| Compound | Space group | Case | experiment | Functional | Remark | Electron affinity χ [eV] |
|---|---|---|---|---|---|---|
| Na3SbS4 | I-43m | (001) surface, 7.1 Å film | - | HSE06@PBE | - | 3.85 |
| Ga2S3 | R-3c | (11-20) surface, 6.2 Å film | - | PBE | - | 4.96 |
| rock-salt sodium hydride | - | (110) slab, 8.5 Å thick | - | PBEsol | - | 1.41 |
| BiGeInSe₄ | - | 2D slab | - | PBE | - | 4.97 |
| wurtzite ZnS | P63mc | (10-10) surface, 10.0 Å film | ZnS (phase not stated): electron affinity = 3.9 eV (300 K) | PBE0@PBE | - | 3.14 |
| Al₂As₃Ga₃Sb₂ | I4̄m2, No. 119 | (100) slab, 8.4 Å thick | - | PBE | - | 4.06 |
| zinc-blende aluminum phosphide | - | (110) slab, 11.6 Å thick | - | PBE | - | 4.45 |
| 1T-hafnium diselenide | - | 2D slab, 3-layer slab | - | HSE06@PBE | - | 4.71 |
| CsK₃Cl₄ (cesium potassium chloride) | R3̄m, No. 166 | (112̄0) slab, 6.9 Å thick | - | PBE | - | 1.52 |
| germanium telluride | Ibam, No. 72 | 2D slab, 1 monolayer | GeTe (R3m): electron affinity = 4.2 eV (2e+20 carriers per cm³, from Al-Al2O3-GeTe junction, tunnelling) | rev-vdW-DF2 | - | 4.75 |
| Cd2ZnS3 | P3m1 | (11-20) surface, 4.1 Å film | - | PBEsol | - | 3.84 |
| monoclinic aluminum niobate | - | (100) slab, 11.6 Å thick | - | vdW-DF-cx | - | 4.40 |
| SrZn₂Sb₂ (strontium zinc antimonide) | P3̄m1, No. 164 | (112̄0) slab, 9.0 Å thick | - | PBEsol | - | 3.07 |
| NaSnN (sodium tin nitride) | P6₃mc, No. 186 | (112̄0) slab, 8.3 Å thick | - | HSE06@PBE | - | 2.74 |
| AsGa₂P | P3m1, No. 156 | (112̄0) slab, 5.9 Å thick | - | PBEsol | - | 4.57 |
| Ge₂SeTe | R3m, No. 160 | (112̄0) slab, 4.0 Å thick | - | PBEsol | - | 4.04 |
| MgCdCl₄ (magnesium cadmium chloride) | C2/m, No. 12 | 2D slab, 3-layer slab | - | HSE06 | - | 3.38 |
| germanium disulfide-II | - | (110) slab, 13.8 Å thick | - | HSE06@PBE | - | 4.30 |
| MgZnO₂ (magnesium zinc oxide) | P3m1, No. 156 | (112̄0) slab, 9.9 Å thick | - | HSE06@PBE | - | 3.46 |
| rock-salt BaTe | Fm-3m | (110) surface, 10.0 Å film | BaTe (cubic, Fm-3m): electron affinity = 1.43 eV (298 K) | PBE | - | 2.46 |
| Mg3ZnO4 | R-3m | (11-20) surface, 7.5 Å film | - | LDA | - | 3.72 |
| rock-salt lead selenide | - | (110) slab, 11.0 Å thick | PbSe (Fm-3m): electron affinity = 4.2 eV | r2SCAN | - | 4.25 |
| indium monoselenide | - | 2D slab | - | PBE+D3(BJ) | - | 4.27 |
| BiSbSe₂Te | - | 2D slab | - | r2SCAN | - | 4.60 |
| SnGeSe2 | P21/m | sheet, 2 layers | - | rev-vdW-DF2 | - | 4.21 |
| Pb5Se3Te2 | C2/m | (100) surface, 6.5 Å film | - | HSE06 | - | 4.11 |
| Bi3SbSeTe5 | Cm | sheet, 1 layer | - | HSEsol | doubtful | 4.61 |
| α-lithium gallate | - | (112̄0) slab, 5.8 Å thick | - | PBEsol | - | 3.50 |
| PbCdTe2 | R-3m | (11-20) surface, 6.7 Å film | - | r2SCAN+rVV10 | - | 4.47 |
| 3R-tungsten disulfide | R3m, No. 160 | 2D slab, 2-layer slab | - | LDA | doubtful | 4.11 |
| Ge₂Si₃Sn | Imm2, No. 44 | (100) slab, film thickness: 4.0 Å, termination: H | - | LDA | - | 3.32 |
| scheelite-type zirconium germanate | - | (001) slab, 10.5 Å thick | - | PBE0@PBE | - | 2.54 |